Simulation summary

Ni₂WTi₃ (No. 123)
functional: PBEsol
elastic constant C33: 245.7 GPa
elastic constant C44: 57.59 GPa
Poisson's ratio (Hill average): 0.357
longitudinal speed of sound in a polycrystal: 5.374 km/s
transverse speed of sound in a polycrystal: 2.538 km/s
elastic Debye temperature: 352.9 K